DFT results

Calculations on NaSr5Ir4O18 [P1] with DFT (r2SCAN) yield a computed minimum direct band gap of 0.20 eV.
With hybrid DFT (HSE06), we obtain for triclinic Li16Zn8Al16Se39 (lithium zinc aluminum selenide) [No. 1] a computed minimum direct band gap of 3.22 eV and a computed band gap in the presence of spin-orbit coupling of 3.18 eV.